DFT results

| crystal | space group | system | theory | remark | result |
|---|---|---|---|---|---|
| Zn₂SiGeN₄ | Pc | - | DFT (LDA) | doubtful: it includes the strain energy of another functional's geometry | formation enthalpy -0.95 eV per atom |
| GeScSb3S7 | P3m1 | -2% uniaxial strain along [0001] | rVV10 | - | computed lowest direct band-gap energy E_dir 0.571 eV |